Calculations on the (101) surface of AuCu (I41/amd) (10.3 Å film) with vdW-DF3-opt2 (remark: doubtful: it includes the strain energy of another functional's geometry) yield a surface energy γ of 1.62 J/m².

Calculations on Pb substituting for Al in LaYAl2 (Fm-3m) (1 in 16) with DFT-HSE06 (remark: doubtful) yield a ΔE$_{sub}$ of -0.02 eV.

With DFT-HSE06, we obtain for CoNiCu (P4mm) (remark: doubtful: it includes the strain energy of another functional's geometry) a ΔH$_f$ of 0.04 eV/atom.

Calculations on N substituting for C (site 1 of 4) in Si7C4Ge3 (P1) (1 in 8) with DFT-r2SCAN (remark: doubtful: it includes the strain energy of another functional's geometry) yield a ΔE$_{sub}$ of -0.24 eV.

With DFT-r2SCAN, we obtain for a substitutional zinc impurity at the tin site in YRh$_2$Sn (P4/mmm) (1 of 8 replaced) a density of states within about 0.4 eV of the Fermi energy of 0.475 states/eV per atom.

With DFT-PBEsol, we obtain for Sn$_2$Pb$_2$HgSe$_5$ (Cm) a ΔH$_f$ of -0.40 eV/atom.

With r²SCAN+D3(BJ)-ATM, we obtain for a neutral niobium vacancy in NbTeBr$_3$ (P2/c) (calculated in a cell of 40 atoms) a theoretical widest band gap in the vicinity of the Fermi level of 0.411 eV and a theoretical energy of the lowest unoccupied state relative to the highest occupied state of 0.411 eV.

Calculations on Cr substituting for Zn in chalcopyrite ZnGeP2 (I-42d) (1 in 8) with DFT-r2SCAN yield a total spin moment per cell of 4.003 μB and a largest on-site spin moment of 3.525 μB.

With DFT-r2SCAN, we obtain for a substitutional chlorine impurity at the tellurium site (next to 2 Pb and 4 Sn) in PbSn$_3$Te$_4$ (Cmmm) (1 of 16 replaced) a ΔE$_{sub}$ of -0.18 eV.

With mTASK, we obtain for the (10-10) surface of Mg2Si (P-62m) (6.1 Å film) (remark: doubtful) a density of states within about 0.2 eV of the Fermi energy of 0.432 states/eV per atom.

With DFT-r2SCAN, we obtain for neutral platinum on the germanium site in YPt$_2$Ge (P6$_3$/mmc) (calculated in a cell of 32 atoms) a density of states within about 0.4 eV of the Fermi energy of 0.424 states/eV per atom.

With vdW-DF, we obtain for a neutral silver vacancy in AgCu$_2$Cl$_4$ (P-42m) (calculated in a cell of 28 atoms) (remark: doubtful: the smearing may have much effect on the result) a spin polarization P close to the Fermi level of -6.89 %, a total spin moment per cell of 1.012 μB and a largest on-site spin moment of 0.076 μB.

With DFT (LDA), we obtain for a substitutional platinum impurity at the palladium site (11-fold site) in Pd$_7$SnGe$_2$ (Fmmm) (1 of 21 replaced) (remark: doubtful: it includes the strain energy of another functional's geometry) a ΔE$_{sub}$ of 0.14 eV.

Calculations on a substitutional calcium impurity at the tantalum site (site 2 of 2) in SrTa$_4$O$_{11}$ (P6$_3$22) (1 of 8 replaced) with optB88-vdW yield a total spin moment per cell of 2.985 μB and a largest on-site spin moment of 0.400 μB.

Calculations on a substitutional ruthenium impurity at the copper site in SrCuO$_2$ (Cmcm) (1 of 8 replaced) with BEEF-vdW yield a density of states within about 0.4 eV of the Fermi energy of 0.254 states/eV per atom and a largest on-site spin moment of 2.091 μB.

Calculations on the (100) surface plane of PtPdZn$_4$ (C2/m) (film thickness 8.1 Å) with HISS (remark: doubtful: it includes the strain energy of another functional's geometry) yield a surface energy γ of 0.98 J/m².

With optB86b-vdW, we obtain for the (10-11) surface plane of HfCu$_2$ (P6/mmm) (film thickness 20.1 Å) a density of states within about 0.2 eV of the Fermi energy of 0.586 states/eV per atom.

Calculations on SnPbSi6C4Ge4 (Amm2) with TASK yield a density of states within about 0.4 eV of the Fermi energy of 0.208 states/eV per atom.

With DFT (LDA), we obtain for a neutral tellurium vacancy (site 3 of 3) in HgZnSTe (P3m1) (36-atom cell, μ$_i$ = μ$_i$(pure element)) (remark: doubtful: it includes the strain energy of another functional's geometry) a formation enthalpy of 1.54 eV.

Calculations on Ag$_8$Al (I4/mmm) with EAM (force field) yield a stiffness matrix element C44 of 44.56 GPa, a highest Gamma-point phonon wavenumber of the calculated cell of 215.2 cm⁻¹, a ν (Hill average) of 0.364, an isotropic aggregate V$_P$ of 3.802 km s⁻¹, a v$_t$ (polycrystal) of 1.756 km s⁻¹ and a Debye temperature Θ$_D$ from the average sound velocity of 229.1 K.

With DFT-PBEsol, we obtain for the (010) surface plane of AgBi$_2$Se$_3$Cl (P2$_1$/m) (film thickness 8.2 Å) an average nearest-neighbor distance ⟨d$_{NN}$⟩ of 2.645 Å, a geometric slab thickness excluding atomic radii of 7.159 Å and a shortest nearest-neighbor distance of 2.495 Å.

Calculations on K$_2$VBr$_6$ (C2/m) with HISS yield a largest on-site spin moment of 1.084 μB.

Calculations on a substitutional tantalum impurity at the thorium site in Rb$_2$Li$_2$ThO$_4$ (C2/m) (doped with 25% tantalum) with DFT-PBEsol (remark: doubtful: the moment doesn't fit the electron count, so bands are partly filled on this k-mesh) yield a total spin moment per cell of 0.778 μB and a largest on-site spin moment of 0.047 μB.

With DFT-r2SCAN, we obtain for neutral tin on the rhodium site in RuRhZnSn (F-43m) (32-atom cell, μ$_i$ = μ$_i$(pure element)) a formation enthalpy of 3.36 eV.

Calculations on the (001) surface of TiTaO4 (P2/c) (5.0 Å film) with DFT-r2SCAN yield a surface energy γ of 1.30 J/m².

With SCAN+rVV10, we obtain for neutral gallium on the indium site (site 2 of 6) in In$_6$GaP$_6$Sb (Cm) (42-atom cell, μ$_i$ = μ$_i$(pure element)) (remark: doubtful: it includes the strain energy of another functional's geometry) a formation enthalpy of -0.01 eV.

With rev-vdW-DF2, we obtain for neutral tungsten on the bromine site (site 1 of 2) in Cs$_2$WClBr$_5$ (I4mm) (calculated in a cell of 36 atoms) a density of states within about 0.4 eV of the Fermi energy of 0.724 states/eV per atom.

With PBEsol+U, we obtain for Cu substituting for Mg (4-fold site) in Mg2SiO4 (Cmc21) (1 in 20) a total spin moment per cell of 1 μB and a largest on-site spin moment of 0.701 μB.

Calculations on Ti substituting for Sc in ScIn2AlN4 (Amm2) (1 in 4) with vdW-DF3-opt1 (remark: doubtful: it includes the strain energy of another functional's geometry) yield a ΔE$_{sub}$ of 0.68 eV.

Calculations on the (100) surface plane of RbNaO (P4/nmm) (film thickness 10.1 Å) with SCAN yield a conduction band minimum below the vacuum level of 1.17 eV.

Calculations on the (10-10) surface plane of WCo (R-3m) (film thickness 4.6 Å) with DFT-r2SCAN yield a density of states within about 0.2 eV of the Fermi energy of 0.982 states/eV per atom, a spin polarization P close to the Fermi level of -24.81 % and a largest on-site spin moment of 1.531 μB.

With SG4, we obtain for a substitutional chlorine impurity at the tellurium site (5-fold site) in Sc$_3$Te$_4$ (Cmmm) (1 of 16 replaced) a density of states within about 0.4 eV of the Fermi energy of 0.452 states/eV per atom.